DFT results

monoclinic Na2CO3 (ε_biax = -1.2% in the (001) plane) was studied in PBE0@PBE, where its theoretical smallest direct gap equals 6.520 eV.
GaAlSb2 (Cm) was studied in MACE-MPA-0+D3(BJ) (machine-learned potential), where its volume equals 28.8 Å³/atom.